First-principles data

r2SCAN+rVV10 gives the reaction Ge-S + HBr → Ge-Br + H-S of one molecule with one Ge-S bond in a-GeS₂ (after reaction at a typical 2.27 Å bond between the Ge under attack (4 S neighbors) and the leaving S (2 Ge neighbors, bond angle 82°)) (remark: a learned potential made the glass) a leaving-group distance d(Ge–S_lg) at the attacked Ge of 4.05 angstrom, a Ge–Br_mol distance at the attacked Ge of 2.39 angstrom, a r(Br_mol···H_transferred) of 4.48 angstrom and an interatomic distance between the departing S and the migrating H of 1.35 angstrom.